DFT results

According to rev-vdW-DF2//r2SCAN+rVV10, the reaction SiHCl3(g) → SiHCl2* + Cl* (dissociative adsorption) at two neighbouring top atoms (bare Si and bare Si) on otherwise H-saturated Si(111) (1.15 nm² supercell) (remark: r2SCAN+rVV10 missed its lab check on barriers) has a barrier height referenced to the adsorbed state of 0.09 eV, a transition state energy with respect to the isolated reactants of -0.27 eV, a reverse barrier of 2.35 eV and an overall barrier height, largest energy difference between any state and a later, higher one of 0.09 eV.
According to rev-vdW-DF2//r2SCAN+rVV10, the reaction O-H* + InMe3 → O-InMe2* + CH4 (first ligand exchange) on SiO2(101) surface (α-cristobalite) bearing 4.9 OH/nm² as single silanols (1.63 nm² supercell) (remark: r2SCAN+rVV10 missed its lab check on barriers) has a barrier height referenced to the adsorbed state of 0.55 eV, a transition state energy with respect to the isolated reactants of -0.14 eV, a reverse activation energy from the adsorbed products of 1.77 eV and an overall activation energy, largest rise from any state to a later one, with desorption included of 0.55 eV.
According to HSE06-D3(BJ)//r2SCAN+rVV10, the reaction benzotriazole → C6H4N3* + H* (by N-H scission, opening one of the surface's Si-N bonds) on a-Si3N4 slab terminated by NH2 (4.3 nm⁻²) and NH (4.3 nm⁻²) (surface cell area 1.16 nm²) (remark: r2SCAN+rVV10 missed its lab check on barriers; its edge-sharing tetrahedra may be unusually reactive; one patch of a glass that a learned potential made; the slab has a lower form) has a surface reaction barrier starting from the adsorbed state of 0.52 eV and a TS energy relative to separated reactants of -0.64 eV.
According to optB88-vdW//r2SCAN+rVV10, the reaction [C2H3O2]* + Hf(NMe2)4 → NMe2* + [C2H3O2]Hf(NMe2)3* (Hf(NMe2)4 = tetrakis(dimethylamido)hafnium) at a full inhibitor layer of acetic acid (bound by AcOH → C2H3O2* + ½ H2; 5.6 per nm²), less one molecule per cell, on bare TiN(100) (1.78 nm² cell) (remark: not checked against measurements; its electronic state is in doubt) has a surface reaction barrier starting from the adsorbed state of 1.10 eV.
At the HSE06-D3(BJ)//r2SCAN+rVV10 level, the reaction PCl3 → PCl2* + Cl* (opening one of the surface's Si-Ge bonds) on H-terminated Si0.5Ge0.5(100)-(2×1) (one H per dimer atom) (surface cell area 1.22 nm²) (remark: r2SCAN+rVV10 missed its lab check on barriers; a lower path may exist; one random arrangement of the alloy) shows a surface reaction barrier starting from the adsorbed state of 1.36 eV and a TS energy relative to separated reactants of 0.87 eV.